DFT results

When an In atom (neighbours O at 2.10, 2.15, 2.21 and 2.25 Å; H at 1.83 Å; nearest metal In at 3.53 Å; 1.83 Å from the defect) at an O vacancy holding two H (charge 0; as two H on metals; the missing O was bonded to 3 In; nearest metals In at 2.0 Å, In at 2.1 Å, In at 2.2 Å, In at 3.3 Å and Zn at 3.3 Å) in a-In-Zn-O (cation ratio In:Zn = 5:1) is calculated with r2SCAN meta-GGA (remark: such values missed their lab check, which had only other elements; a learned potential made the glass; the sign means little, as η is near 1), the nuclear quadrupole interaction constant C_Q(¹¹⁵In) is 250 MHz and the electric field gradient asymmetry parameter is 0.89.

When an In atom (bonded to 5 O; 3.29 Å from the defect) at interstitial H (charge +1; as a hydroxyl; nearest metals Zn at 2.3 Å, Zn at 2.4 Å, In at 2.7 Å, Zn at 2.9 Å and Zn at 3.2 Å) in a-In-Zn-O (cation ratio In:Zn = 1:3) is calculated with r2SCAN meta-GGA (remark: such values missed their lab check, which had only other elements; a learned potential made the glass; includes a lasting rearrangement of the glass), the nuclear quadrupole interaction constant C_Q(¹¹⁵In) is -264 MHz and the electric field gradient asymmetry parameter is 0.78.

When an In atom (bonded to 6 O at 2.09 to 2.34 Å) in a-In-Ga-O (cation ratio In:Ga = 2:1) (no defects, quench #7) is calculated with r2SCAN meta-GGA (remark: such values missed their lab check, which had only other elements; a learned potential made the glass), the nuclear quadrupole interaction constant C_Q(¹¹⁵In) is -200 MHz and the electric field gradient asymmetry parameter is 0.58.

When an In atom (bonded to 6 O at 2.09 to 2.43 Å) in amorphous 3:2:1 indium-gallium-zinc oxide (no defects, quench #3) is calculated with HSE06 on r2SCAN geometries (remark: such values missed their lab check, which had only other elements; a learned potential made the glass; the sign means little, as η is near 1), the nuclear quadrupole interaction constant C_Q(¹¹⁵In) is 268 MHz.